{"compound": "Ba2CoSi2O7", "space_group": "P-421m", "system": "Ni substituting for Co, 1 in 4", "method": "PBEsol+DMFT", "largest paramagnetic-state d-shell local moment at long times [Bohr magnetons]": 2.879, "highest instantaneous on-site magnetic moment of the d electrons [Bohr magnetons]": 2.901}
{"compound": "Sr2MnPt3Si4", "space_group": "C222", "method": "PBEsol+DMFT", "largest paramagnetic-state d-shell local moment at long times [Bohr magnetons]": 2.884, "highest instantaneous on-site magnetic moment of the d electrons [Bohr magnetons]": 3.215}